Computed values

Within r2SCAN+rVV10, monolayer PdSe2 in contact with NiSi2(111) (remark: the sheet didn't stay whole) is found to have a unrelaxed work of separation of 1.59 J/m², a spacing of 2.17 Å, a work function of the contact of 4.67 eV and a change of vacuum level on adding the sheet of 0.453 eV. Within r2SCAN+rVV10, monolayer HfS2 in contact with NiTe2 is found to have a unrelaxed work of separation of 0.277 J/m², a spacing of 3.38 Å, a work function of the contact of 4.65 eV and a change of vacuum level on adding the sheet of 0.515 eV. Within r2SCAN+rVV10, monolayer WS2 in contact with Sb(0001) is found to have a unrelaxed work of separation of 0.254 J/m², a spacing of 3.45 Å, a work function of the contact of 4.21 eV and a change of vacuum level on adding the sheet of -0.00230 eV. monolayer GaSe in contact with W(100) was studied in r2SCAN+rVV10 (remark: the sheet didn't stay whole), where its unrelaxed work of separation equals 4.40 J/m², its spacing equals 1.84 Å, its work function of the contact equals 4.21 eV and its change of vacuum level on adding the sheet equals 0.747 eV. Within r2SCAN+rVV10, monolayer MoSi2N4 in contact with Nb(100) is found to have a unrelaxed work of separation of 0.769 J/m², a spacing of 2.52 Å, a work function of the contact of 3.65 eV and a change of vacuum level on adding the sheet of -0.240 eV. Within r2SCAN+rVV10, monolayer GaSe on Ag(100) is found to have a unrelaxed work of separation of 0.507 J/m², a spacing of 2.78 Å, a work function of the contact of 4.30 eV and a change of vacuum level on adding the sheet of -0.388 eV. monolayer SnSe in contact with Ti3C2Cl2 was studied in r2SCAN+rVV10, where its unrelaxed work of separation equals 0.275 J/m², its spacing equals 3.37 Å, its work function of the contact equals 4.52 eV and its change of vacuum level on adding the sheet equals 0.00438 eV. Within r2SCAN+rVV10, monolayer phosphorene in contact with RuAl(110) (remark: the sheet didn't stay whole) is found to have a unrelaxed work of separation of 3.95 J/m², a spacing of 2.09 Å, a work function of the contact of 4.86 eV and a change of vacuum level on adding the sheet of -0.459 eV. monolayer BiOCl in contact with Pt(111) was studied in r2SCAN+rVV10, where its unrelaxed work of separation equals 0.460 J/m², its spacing equals 2.94 Å, its work function of the contact equals 5.87 eV and its change of vacuum level on adding the sheet equals -0.661 eV. monolayer HfSe2 on Ti3C2Cl2 was studied in r2SCAN+rVV10, where its unrelaxed work of separation equals 0.243 J/m², its spacing equals 3.39 Å, its work function of the contact equals 4.53 eV and its change of vacuum level on adding the sheet equals 0.475 eV. Within r2SCAN+rVV10, monolayer ZrNCl in contact with Sc(10-10) (remark: the sheet didn't stay whole) is found to have a unrelaxed work of separation of 1.17 J/m², a spacing of 2.28 Å, a work function of the contact of 3.67 eV and a change of vacuum level on adding the sheet of 0.749 eV. monolayer HfS2 on NbSe2 was studied in r2SCAN+rVV10, where its unrelaxed work of separation equals 0.256 J/m², its spacing equals 3.34 Å, its work function of the contact equals 5.78 eV and its change of vacuum level on adding the sheet equals -0.0471 eV. monolayer antimonene in contact with ZrN(100) was studied in r2SCAN+rVV10 (remark: the sheet didn't stay whole), where its unrelaxed work of separation equals 1.38 J/m², its spacing equals 3.05 Å, its work function of the contact equals 2.23 eV and its change of vacuum level on adding the sheet equals 1.62 eV. monolayer Bi2Se3 in contact with As(0001) was studied in r2SCAN+rVV10, where its unrelaxed work of separation equals 0.273 J/m², its spacing equals 3.26 Å, its work function of the contact equals 4.25 eV and its change of vacuum level on adding the sheet equals 0.451 eV. Within r2SCAN+rVV10, monolayer WS2 in contact with ZrTe2 is found to have a unrelaxed work of separation of 0.265 J/m², a spacing of 3.52 Å, a work function of the contact of 5.03 eV and a change of vacuum level on adding the sheet of -0.0351 eV. monolayer GaSe on In(001) was studied in r2SCAN+rVV10, where its unrelaxed work of separation equals 0.315 J/m², its spacing equals 3.35 Å, its work function of the contact equals 3.98 eV and its change of vacuum level on adding the sheet equals 0.0456 eV. monolayer PtS2 on Ti(0001) was studied in r2SCAN+rVV10 (remark: the sheet didn't stay whole), where its unrelaxed work of separation equals 5.96 J/m², its spacing equals 1.78 Å, its work function of the contact equals 4.62 eV and its change of vacuum level on adding the sheet equals 1.15 eV. monolayer BiOCl in contact with ZrN(100) was studied in r2SCAN+rVV10, where its unrelaxed work of separation equals 0.948 J/m², its spacing equals 2.77 Å, its work function of the contact equals 2.16 eV and its change of vacuum level on adding the sheet equals 1.77 eV. Within r2SCAN+rVV10, monolayer TiS3 in contact with TaSe2 is found to have a unrelaxed work of separation of 0.299 J/m², a spacing of 3.37 Å, a work function of the contact of 5.60 eV and a change of vacuum level on adding the sheet of -0.0836 eV. Within r2SCAN+rVV10, monolayer WS2 on Fe(100) is found to have a unrelaxed work of separation of 1.01 J/m², a spacing of 2.30 Å, a work function of the contact of 3.84 eV and a change of vacuum level on adding the sheet of 0.517 eV. monolayer TiS3 in contact with AuAl2(111) was studied in r2SCAN+rVV10 (remark: the sheet didn't stay whole), where its unrelaxed work of separation equals 1.11 J/m², its spacing equals 2.46 Å, its work function of the contact equals 4.42 eV and its change of vacuum level on adding the sheet equals 0.435 eV. monolayer MoTe2 in contact with Au(110) was studied in r2SCAN+rVV10, where its unrelaxed work of separation equals 0.895 J/m², its spacing equals 2.61 Å, its work function of the contact equals 5.00 eV and its change of vacuum level on adding the sheet equals -0.777 eV. Within r2SCAN+rVV10, monolayer WSSe (S side down) in contact with ZrSiSe is found to have a unrelaxed work of separation of 0.292 J/m², a spacing of 3.37 Å, a work function of the contact of 4.91 eV and a change of vacuum level on adding the sheet of -0.643 eV. Within r2SCAN+rVV10, monolayer MoSSe (S side down) in contact with Ca2N is found to have a unrelaxed work of separation of 1.87 J/m², a spacing of 2.51 Å, a work function of the contact of 3.57 eV and a change of vacuum level on adding the sheet of 0.635 eV.